Task: estimate the optB88-vdW on rev-vdW-DF2 geometries result for an ordered monolayer of the carboxylic acid C13H26O2 (R-COOH → RCOO* + ½ H2, R = dodecyl) on bare Co(0001) (5.44 molecules per nm², 2 per cell) (remark: this kind of calculation missed its lab check; such changes were mostly too negative; noisy by about 0.05 eV).
Answer: work function change upon coating -1.55 eV